DFT results

- Zr3Cl4F2, nanosheet, in-plane uniaxial ε = +1.5%, ⊥ shortest lattice translation: AM05 (remark: doubtful) effective mass of electrons 1.21 m_0